According to HSE06, tetragonal ScHf4Cu in P4/mmm, #123 has a calculated band gap of 0.00 eV.
At the HSE06 level, orthorhombic Be2Cd2STe3 in Pmm2, #25 shows a calculated band gap of 1.91 eV.
According to LDA, monoclinic ScAlO3 (scandium aluminate) in P21/m, #11 (+3% (100) biaxial strain, out-of-plane dimension fixed) has a calculated band gap of 4.76 eV.
At the evGW@r2SCAN level, monoclinic AgCoS2 in C2/m, #12 shows a calculated band gap of 1.36 eV.
According to r²SCAN, monoclinic Mg3Be2CdTe6 in Cm, #8 has a calculated band gap of 2.71 eV.
According to OFR2, rhombohedral NaSnS2 in R-3m, #166 has a calculated band gap of 0.00 eV.
At the r²SCAN level, cubic NbRhCo4 in F-43m, #216 shows a calculated band gap of 0.00 eV.
At the HSE06 level, B3 magnesium selenide shows a calculated band gap of 3.66 eV. Experimentally, it has a band gap of 4.0 eV (zincblende).